Q: What does r2SCAN+rVV10+SOC give for orthorhombic MoPt₂SiGe₂ in No. 26 (remark: doubtful: it includes the strain energy of another functional's geometry)?
A: The formation energy from the elements is -0.46 eV atom⁻¹.

Task: estimate the HSE06 result for tetragonal Pt₈Pd in No. 139 (remark: doubtful: it includes the strain energy of another functional's geometry).
Answer: formation energy from the elements -0.01 eV atom⁻¹

Q: What does PBEsol give for orthorhombic TiPtGe₂ in No. 26?
A: The formation energy from the elements is -0.50 eV atom⁻¹.

Q: What does PET-OMat-S (machine-learned potential) give for monoclinic Sc₂TaB₂ in No. 15?
A: The formation energy from the elements is -0.20 eV atom⁻¹.

Q: What does r2SCAN+D3(BJ) give for monoclinic HfZrTaTe₆ in No. 8?
A: The formation energy from the elements is -0.78 eV atom⁻¹.

Task: estimate the PBEsol result for trigonal RuRh₂Ga₃ in No. 164.
Answer: formation energy from the elements -0.62 eV atom⁻¹

Q: What does PET-OMat-S (machine-learned potential) give for monoclinic ZnAl₃ in No. 12?
A: The formation energy from the elements is 0.01 eV atom⁻¹.

Q: What does PET-OMat-S (machine-learned potential) give for trigonal Ru₂Co₃Ni in No. 156?
A: The formation energy from the elements is 0.10 eV atom⁻¹.

Task: estimate the HSE06 result for rhombohedral SnSi₆C₇ in No. 146 (remark: doubtful: it includes the strain energy of another functional's geometry).
Answer: formation energy from the elements -0.12 eV atom⁻¹

Q: What does PBEsol give for monoclinic Fe₂PtCo₆ in No. 12?
A: The formation energy from the elements is -0.01 eV atom⁻¹.

Task: estimate the PBEsol result for Cd3Zn2SeTe4 in I-4m2.
Answer: formation energy from the elements -0.41 eV atom⁻¹

Task: estimate the MS0 result for Cd2Hg2SeTe3 in Pm (remark: doubtful: it includes the strain energy of another functional's geometry).
Answer: formation energy from the elements -0.34 eV atom⁻¹

Q: What does rev-vdW-DF2 give for orthorhombic ordered SnS₀.₅Se₁.₅ in No. 31?
A: The formation energy from the elements is -0.37 eV atom⁻¹.

Q: What does PBEsol give for hexagonal BaIr in No. 194?
A: The formation energy from the elements is -0.15 eV atom⁻¹.

Q: What does r2SCAN+rVV10 give for BaScCuSe3 in Cmcm?
A: The formation energy from the elements is -1.76 eV atom⁻¹.

Task: estimate the SevenNet-0 (machine-learned potential) result for MoCoNi2Si5 in Imm2.
Answer: formation energy from the elements -0.41 eV atom⁻¹